DFT results

| compound | system | method | remark | result |
|---|---|---|---|---|
| amorphous oxide of In and Ga in the atomic ratio 3:1 | Ga atom (bonded to 6 O; to 5 O without the defect; 3.97 Å from the defect) at an O vacancy holding one H (charge -1; as H on metal; the missing O was bonded to 3 In and 1 Ga; nearest metals In at 2.1 Å, Ga at 2.2 Å, In at 2.5 Å, In at 2.7 Å and In at 3.7 Å) | LAK on r2SCAN geometries | such values missed their lab check; a learned potential made the glass; it may ionize in a larger cell; metals trap two of the electrons, and in HSE06 such forms are almost never as stable as charge +1 | ⁷¹Ga C_Q 5.3 MHz |
| am-InGaZnO4 | Ga atom (bonded to 4 O at 1.80 to 1.92 Å), defect-free, melt-quenched sample 4 | DFT (r2SCAN) | such values missed their lab check; a learned potential made the glass | ⁷¹Ga C_Q 22.3 MHz; electric-field-gradient (EFG) asymmetry η 0.68 |
| amorphous mixed oxide of indium, gallium and zinc in the atomic proportions 1:2:1 | Ga atom (bonded to 5 O at 1.84 to 2.06 Å), defect-free, melt-quenched sample 2 | HSE06 on r2SCAN geometries | such values missed their lab check; a learned potential made the glass; the sign means little, as η is near 1 | ⁷¹Ga C_Q -13.6 MHz |
| amorphous oxide of Ga and Zn in the atomic ratio 1:5 | Ga atom (bonded to 4 O at 1.78 to 1.97 Å), defect-free, melt-quenched sample 1 | HSE06 on r2SCAN geometries | such values missed their lab check; a learned potential made the glass | ⁷¹Ga C_Q 28.0 MHz |
| amorphous mixed oxide of indium, gallium and zinc in the atomic proportions 1:3:2 | Ga atom (bonded to 4 O; 2.59 Å from the defect) at an O vacancy (charge 0; the missing O was bonded to 1 In, 1 Ga and 1 Zn; nearest metals Zn at 1.7 Å, In at 2.0 Å, Ga at 2.6 Å, Zn at 3.2 Å and Ga at 3.6 Å) | DFT (r2SCAN) | such values missed their lab check; a learned potential made the glass | ⁷¹Ga C_Q 19.8 MHz; electric-field-gradient (EFG) asymmetry η 0.88 |
| amorphous mixed oxide of indium, gallium and zinc in the atomic proportions 3:1:1 | Ga atom (bonded to 4 O at 1.84 to 1.88 Å), defect-free, melt-quenched sample 3 | LAK on r2SCAN geometries | such values missed their lab check; a learned potential made the glass | ⁷¹Ga C_Q -17.6 MHz |
| amorphous oxide of In and Ga in the atomic ratio 1:1 | Ga atom (neighbours O at 1.83, 1.85 and 1.89 Å; H at 1.64 Å; nearest metal In at 3.16 Å; 1.64 Å from the defect) at an O vacancy holding two H (charge 0; as two H on metals; the missing O was bonded to 1 In and 2 Ga; nearest metals Ga at 1.9 Å, Ga at 2.0 Å, In at 2.2 Å, In at 3.5 Å and Ga at 3.7 Å) | DFT (r2SCAN) | such values missed their lab check; a learned potential made the glass | ⁷¹Ga C_Q -16.1 MHz; electric-field-gradient (EFG) asymmetry η 0.23 |
| amorphous Ga-Zn oxide (Ga:Zn = 1:1) | Ga atom (bonded to 4 O; 3.53 Å from the defect) at interstitial H (charge -1; as a hydroxyl; nearest metals Zn at 2.3 Å, Ga at 2.3 Å, Ga at 2.5 Å, Ga at 3.2 Å and Zn at 3.3 Å) | DFT (r2SCAN) | such values missed their lab check; a learned potential made the glass; it may ionize in a larger cell; metals trap two of the electrons, and in HSE06 such forms are almost never as stable as charge +1; includes a lasting rearrangement of the glass | ⁷¹Ga C_Q -14.1 MHz; electric-field-gradient (EFG) asymmetry η 0.31 |